## CdHgSe2 in I-42d
vdW-DF3-opt2 results
ΔE_f: -0.3 eV per atom

## LaF3 in P63/mmc, +1% uniaxial strain along [0001]
HSE06 results
theoretical min. direct gap: 9.644 eV
median of the optical transition energies: 14.97 eV
expt.: unstrained LaF3 (P-3c1): band gap 9.7 eV

## Pt2Pd2GeSi3 in Pm
MACE-MPA-0 (machine-learned potential) results
isotropic shear modulus μ (Hill approximation): 57.00 GPa
E_Hill: 152.4 GPa
ν_VRH: 0.337
v_L (polycrystal): 4.754 km s⁻¹
polycrystalline transverse sound velocity: 2.357 km s⁻¹
Debye temperature (elastic): 316.7 K

## Hf3Ti3CoSb2 in P-62m
LDA results
D(E) averaged from about 0.2 eV below to about 0.2 eV above E_F: 0.757 states/eV per atom

## Sr2MnReO6 in Fm-3m
r²SCAN results
remark: doubtful
V/N: 12 Å³ per atom

## HfMo3Cr2N6 in P3m1
PBEsol results
V/N: 9 Å³ per atom

## Zn7Ni in Fm-3m
r²SCAN results
V/N: 13 Å³ per atom

## Pb3CdSe4 in Amm2, at 2 GPa
r2SCAN+rVV10 results
theoretical min. direct gap: 0.900 eV